gaseous Sn(OH)(dmap), name: (1-dimethylamino-2-propoxo)(hydroxo)tin by ωB97M-V//ωB97X-D3(BJ) (remark: not checked against measurements; the ion is at best metastable; a dipole-bound anion wouldn't show in this basis) → AEA (anion rearranges) -0.02 eV
gaseous CF3OCF=CF2, name: perfluoro(methyl vinyl ether) by PBE0-D3(BJ)//ωB97X-D3(BJ) (remark: this method's mean absolute error is over its lab check's limit) → adiabatic electron affinity Eea 0.29 eV